bismuth nickelate in No. 161 | PET-OMAD-S (machine-learned potential) | frequency of the lowest Γ-point optical mode (negative values denote imaginary frequencies) 94.74 cm^-1
CoCuAl in I4mm, -0.75% uniaxial strain along [100] | DFT-LDA | electronic DOS in a window of about ±0.2 eV centered on the Fermi energy 0.498 states/eV per atom | average electron speed at the Fermi level 3.819 10⁵ m/s